First-principles data

Compound; Space group; System; expt.; Functional; Remark; Result
gas-phase reaction Rh(thd)(C2H4)2 + NH3 → Rh(NH2)(C2H4)2 + Hthd; -; thd: 2,2,6,6-tetramethyl-3,5-heptanedionato; -; r²SCAN-D4//PBE0-D3(BJ); not checked against measurements; reaction enthalpy at 298 K 164.2 kJ/mol
α-cristobalite SiO2(101) with 4.9 Q³ silanols/nm²; -; "C atom (in C10H18HfNO; bonded to 3 H and C; one of 2 alike) of the adsorbed product of the step O-Hf(C5H5)(NMe2)2* + iPrOH → O-Hf(C5H5)(NMe2)(OiPr)* + HNMe2 (earlier: HfCp(NMe2)3 binds at O-H and loses NMe2 as HNMe2), surface coverage 0.61 nm⁻²"; -; HSE06 ΔSCF on r²SCAN+rVV10 geometries; "its lab check passed, but had no case like this; the product may have lower forms"; C 1s BE (vs. E_vac of the adsorbate-free surface, one-point calibration to experiment) 290.05 eV
bare Co(0001) versus methylated amorphous SiO2 (a model of SiOCH), with 2.8 Si-CH3 and 1.4 OH per nm²; -; "initial uptake of bis(ethylcyclopentadienyl)ruthenium after the inhibitor 3-hexyne (100 Pa; a full layer wherever it stays), precursor at 10 Pa"; -; transition-state theory on rev-vdW-DF2//r²SCAN+rVV10 (no better than guessing on published processes); "this method missed its lab check on sticking probabilities; first steps on ideal surfaces, not a film's selectivity; one patch of a glass that a learned potential made; the slab may have a lower form; this approach missed its lab check on selectivity; uptake on Co(0001) is rough; uptake on SiOCH may be too high"; "log10 uptake rate on Co(0001) minus log10 uptake rate on SiOCH at 250 °C -1.1; log10 uptake rate on Co(0001) minus log10 uptake rate on SiOCH at 350 °C -1.6"
gaseous MoHF5⁻; -; doublet, anion of: pentafluorohydridomolybdenum; -; ωB97X-D3(BJ); -; "least positive Hirshfeld spin population of any fluorine atom -0.01; highest Hirshfeld atomic spin density on any F atom 0.07"
the reaction Rh(CH3NC(CH3)NCH2)(CO)2* → Rh(CO)2* + CH3NC(CH3)NCH2* on Rh(111); -; -; -; optB88-vdW//rev-vdW-DF2; "this method puts whole depositions too far uphill; a bond is so stretched that an adsorbate may be little more than its pieces; a ligand is bound by another atom than usual"; reaction energy with each species adsorbed separately -0.19 eV
a 5-atom Ag cluster on Si(100)-(2×1), with one H on each dimer atom; -; lowest form found, unreacted with the surface; -; DFT (PBEsol); the same calculation in r2SCAN+rVV10 missed its lab check; "E_b/n relative to isolated adatoms (positive = attractive) 0.52 eV; formation energy per metal atom (reference: bulk metal) 1.06 eV; energy released per atom on forming the adsorbed cluster from free gas-phase atoms (positive if exothermic) 2.02 eV; reaction energy for dissociation into adsorbed fragments of 3 and 2 atoms 1.13 eV"
orthorhombic yttrium platinum germanide (YPtGe); Pnma, orthorhombic; crystal structure from r2SCAN, cell edges b, a, c in order of increasing length; -; PBEsol + Boltzmann transport with a constant mean free path; not checked against measurements; "transverse orbital magnetoresistance Δρ/ρ at Bλ = 100 T nm (averaged over three axes) 2.3 %; transverse orbital magnetoresistance Δρ/ρ at Bλ = 1000 T nm (averaged over three axes) 50 %; longitudinal orbital magnetoresistance Δρ/ρ at Bℓ = 100 T nm, averaged over three axes 1.3 %; longitudinal orbital magnetoresistance Δρ/ρ at Bℓ = 1000 T nm, averaged over three axes 22 %"
gaseous VCp2⁺; -; triplet, cation of: bis(cyclopentadienyl)vanadium; -; r²SCAN-D4//ωB97X-D3(BJ); the singlet is spin-contaminated, so the true gap is probably about twice this; singlet–triplet electronic energy gap (E_S − E_T) 0.28 eV
AlHMe2 adsorbed on bare Cu(111); -; non-dissociative adsorption, θ = 1.14 nm⁻²; -; rev-vdW-DF2; -; shortest interfacial H-Cu bond, adsorbate H to substrate Cu 1.61 angstrom
amorphous InGaZnO_x (In/Ga/Zn molar ratio 2/1/1); -; "O atom (bonded to 4 In; 2.46 Å from the defect) at interstitial H (charge -1; as a hydroxyl; nearest metals Zn at 2.3 Å, In at 2.6 Å, In at 2.7 Å, In at 3.0 Å and In at 3.0 Å)"; -; r2SCAN meta-GGA; "such values missed their lab check; a learned potential made the glass; it may ionize in a larger cell; metals trap two of the electrons, and in HSE06 such forms are almost never as stable as charge +1; the sign means little, as η is near 1"; "¹⁷O QCC (C_Q) 3.19 MHz; asymmetry parameter η of the electric field gradient tensor 0.94"
4-atom cobalt cluster on the bare (0001) face of β-Si3N4; -; lowest-energy flat-lying configuration; -; r²SCAN+rVV10; the surface is metastable, as it has a lower form; "r_min(Co-Co) within the cluster 2.32 angstrom; nearest-neighbour distance to surface N 1.89 angstrom; net Bader charge of the cluster 1.79 e; net spin magnetisation of the cluster by Hirshfeld partitioning 9.1 μ_B; adhesion energy relative to the free cluster frozen in its supported geometry (positive = bound) 12.25 eV"
hexagonal ruthenium (Ru); P63/mmc, hexagonal; [-12-10]-oriented step edge on the (10-10) face, monolayer-high step on the unreconstructed (30-31) vicinal surface, 12.7 Å wide terraces with closely spaced top two planes, PBEsol minimum-energy edge termination with 8-fold coordinated Ru as its least coordinated atom; -; r²SCAN+rVV10 on rescaled PBEsol geometries; this method missed its lab check; "step formation energy E_step per unit cell along the step 291 meV; step line energy 107.9 meV/Å"
Co(CO)3(NO) on CO-covered, Si-terminated CoSi2(111) (CO coverage 3.6 nm⁻²); -; supercell area of 1.12 nm²; -; rev-vdW-DF2; this method missed its lab check on clean surfaces; "binding energy to the surface (negative if bound) -0.44 eV; ΔE_ads relative to the clean surface (positive = weaker adsorption) -0.05 eV"
the gas-phase dissociation Sb(CF3)Cl2 → Sb(CF3)Cl + Cl; -; -; -; PBE0-D3(BJ)//ωB97X-D3(BJ); not checked against measurements; BDE at 0 K 3.34 eV
orthorhombic platinum silicide (PtSi); Pnma, orthorhombic; (101) surface plane, outer planes as cut: Pt/Pt/Pt2/Si at depths of 0.0/0.1/1.6/1.8 Å, axes: 5.7 × 3.6 × 6.0 Å; PtSi (Pnma): work function = 4.97 eV; rev-vdW-DF2; not checked against measurements; WF 4.8 eV
NiAl; Pm-3m; large monolayer island on the Al-ended (100) surface, unreconstructed, Wulff shape at 0 K from the step along [010] and the step along [011]; -; LDA on rescaled PBEsol geometries; "the same calculation in r2SCAN+rVV10 missed its lab check; not converged with the slab's thickness or the k-mesh; sensitive to numerical error, as the lowest step costs so little"; "ratio of maximum to minimum island width 1.41; fraction of the island perimeter made up of steps along [010] 100 %; fraction of the island perimeter made up of steps along [011] 0.0 %"
amorphous InGaZnO_x (In/Ga/Zn molar ratio 1/1/4); -; In atom (bonded to 5 O at 2.09 to 2.19 Å), pristine, quenched model 3; -; r2SCAN meta-GGA; "such values missed their lab check, which had only other elements; a learned potential made the glass"; "¹¹⁵In quadrupolar coupling constant C_Q -130 MHz; asymmetry parameter η of the electric field gradient tensor 0.37"
single Cu adatom on the Mo(110) surface alloy with 25 at.% Si in the outermost layer; -; -; -; r²SCAN+rVV10; "this method missed its lab check on metal adatoms; the added element's arrangement is assumed"; adatom adsorption energy E_ads (gas-phase atom as zero, negative if bound) -3.621 eV
dissociation of adsorbed CH2OH into HCHO* and H* on Si-terminated C54 TiSi2(111); -; -; -; rev-vdW-DF2; this method missed its lab check; activation barrier relative to the adsorbed reactant 0.69 eV
cubic cadmium telluride (CdTe); F-43m, cubic; under uniaxial tension along [111], all other stress components relaxed; -; RPBE; -; "σ_true (tension, ε = 13.8%) 4.07 GPa; σ_true (tension, ε = 15%) 3.78 GPa"
the gas-phase dissociative ionization e⁻ + InI2 → InI⁺ + I + 2 e⁻; -; -; -; r²SCAN-D4//ωB97X-D3(BJ); not checked against measurements; reaction threshold energy from thermochemistry at 0 K 9.90 eV
tetragonal polymorph of ZrO2 (P42/nmc) with 6.25% of its cation sites taken by La and 3.12% by W; -; zero stress, one Zr29La2WO64 special quasirandom structure (SQS); -; r²SCAN+rVV10; -; "effective coordination number of O 3.2; mean bond length of oxygen atoms 2.143 angstrom"
polar orthorhombic (Pca21) HfO2 with Al on 6.25% of the cation sites, compensating vacancies on 1.56% of the O sites and uncompensated vacancies on 1.56% of the O sites; -; stress-free, one quasi-random Hf30Al2O62 cell, uniform polarization reversal with the polar and spacer layers swapping roles; -; r²SCAN+rVV10; -; "mean anion displacement relative to the cations 0.491 angstrom; effective charge per anion over the polarization reversal path -1.96 e"
amorphous Ta2O5 with 4.7 OH per nm², carrying the product of O-H* + MoO2Cl2 → O-MoO2Cl* + HCl; -; H2 adsorbed, 1.27 nm² cell; -; transition-state theory on ωB97M-V//r²SCAN+rVV10; "not checked against measurements; one patch of a glass that a learned potential made; the precursor's own reaction is doubtful; the reference surface relaxed to a lower form; the slab has a lower form"; "common logarithm of k_des in s⁻¹ for the molecularly adsorbed species leaving intact at 250 °C 13.0; common logarithm of k_des in s⁻¹ for the molecularly adsorbed species leaving intact at 350 °C 13.0; common logarithm of k_des in s⁻¹ for the molecularly adsorbed species leaving intact at 450 °C 13.0"
aqueous cleavage of the Hf-O bond of Hf(OH)3-OHf(OH)3 (a cluster model of HfO2) by oxalic acid; -; 3 additional explicit H₂O, etchant at 1 mol L⁻¹, path starting with binding of the new group at the metal center; -; LC-ωPBE-D3(BJ)/SMD//B3LYP-D4; "this method missed its lab check; the change with temperature is unreliable; rough, as its top isn't a saddle; the metal has fewer neighbors than in many solids, so may react far more easily than its film; the metal may hold too few waters; ωB97M-V's barriers on metals are below measured ones; forms with a further bridge, which can be much lower, were left out"; log10 of the Eyring rate constant per bond (s⁻¹) at 80 °C and 1 M etchant 2.8
wurtzite GaN containing 16.7 at.% indium relative to total cations; -; zero stress, one Ga40In8N48 special quasirandom structure (SQS); -; DFT-LDA; not checked against measurements; "basal-plane static dielectric constant at fixed strain 10.32; static dielectric constant parallel to c at constant strain, ε_∥^S 11.40"
amorphous oxide of Ga and Zn in the atomic ratio 1:1; -; "O atom (bonded to 2 Ga and 2 Zn; to 2 Ga and 1 Zn without the defect; 2.69 Å from the defect) at an O vacancy (charge +2; the missing O was bonded to 1 Ga and 3 Zn; nearest metals Zn at 2.0 Å, Zn at 2.3 Å, Zn at 2.5 Å, Ga at 3.2 Å and Ga at 3.2 Å)"; -; LAK on r²SCAN geometries; "such values missed their lab check; a learned potential made the glass; includes a lasting rearrangement of the glass"; ¹⁷O QCC (C_Q) 2.77 MHz
isolated slab of 6 cation layers cleaved from bulk rutile TiO2 (P42/mnm) along the (101) plane; -; double-sided adsorption, 2 HCl per side per (2×1) cell of 50 Å²; -; r²SCAN+rVV10; "not checked against measurements; sensitive to the arrangement of H"; "magnitude of the vacuum-level offset between the two faces 0.00 eV; ΔIP vs. bare film (bulk VBM reference, mean of both surfaces) 1.13 eV"
amorphous HfO2 with 6.7×10¹⁴ OH/cm²; -; reaction O-H* + Ru(EtCp)(NC4H4) → O-Ru(EtCp)* + pyrrole (Ru(EtCp)(NC4H4) = (ethylcyclopentadienyl)(pyrrolyl)ruthenium), 1.19 nm² slab cell, gas phase at 10 Pa; -; transition-state theory on rev-vdW-DF2//r²SCAN+rVV10; "this method missed its lab check on sticking probabilities; one patch of a glass that a learned potential made"; "log10(net TOF / s⁻¹) at 150 °C, without competing reactions -7.3; log10(net TOF / s⁻¹) at 250 °C, without competing reactions -3.2; log10(net TOF / s⁻¹) at 350 °C, without competing reactions -2.6; log10(net TOF / s⁻¹) at 450 °C, without competing reactions -2.5"
polar orthorhombic (Pca21) ZrO2 with Pb on 9.38% of the cation sites and compensating vacancies on 4.69% of the O sites; -; stress-free, one quasi-random Zr29Pb3O61 cell, single domain, axis 1 the long one and 3 along the polarization as counted from fluorite; -; DFT-LDA; not checked against measurements; "piezoelectric coefficient d33 -4.5 pm/V; piezoelectric coefficient d31 0.8 pm/V; piezoelectric coefficient d32 -8.1 pm/V; piezoelectric coefficient d15 -2.2 pm/V; piezoelectric coefficient d24 10.1 pm/V; thin-film piezoelectric coefficient d33,f along c, substrate-clamped -6.58 pm/V"
the reaction CO* → C* + O* on Ni/Si-terminated NiSi(111) precovered with 13.0 Si per nm²; -; 1.16 nm² cell; -; harmonic transition-state theory on RPBE//rev-vdW-DF2; "the surface itself rearranges; the reactant is unbound in this method, so this means little"; "lg(k_fwd/s⁻¹) at 200 °C 2.6; lg(k_fwd/s⁻¹) at 300 °C 4.3; lg(k_fwd/s⁻¹) at 400 °C 5.4"
cubic ruthenium aluminide (RuAl); Pm-3m, cubic; [1-11]-oriented step edge on the (110) face, unreconstructed, monatomic step, from vicinal (3 2 -1), terrace width 6.1 Å; -; RPBE on rescaled PBEsol geometries; the same calculation in r2SCAN+rVV10 missed its lab check; "step formation energy E_step per unit cell along the step 716 meV; step line energy 136.9 meV/Å"